DFT results

r2SCAN+rVV10 gives cubic Cs2SiBr6 (Fm-3m, #225) a ΔE(VB1–VB2) of 0.00 eV. DFT-r2SCAN predicts that monoclinic La2ScGaO6 (P2_1/c, #14) has a ΔE(VB1–VB2) of 0.07 eV. DFT-r2SCAN gives monoclinic Lu2Ta2O7Cl2 (C2/m, #12) a ΔE(VB1–VB2) of 0.13 eV. r2SCAN+rVV10 predicts that KAgSn2Cl6 (P1) has a ΔE(VB1–VB2) of 0.34 eV.